| Compound | Case | Method | Spin-up minus spin-down p occupation in the atom's PAW sphere [electrons] |
|---|---|---|---|
| monoclinic HfO2 | Pb_Hf, charge +1, spin 1/2, about C1 symmetry, nucleus: O with 2 Hf at 2.14 to 2.17 Å and 1 Pb at 2.35 Å, with the most spin | HSE06 | 0.642 |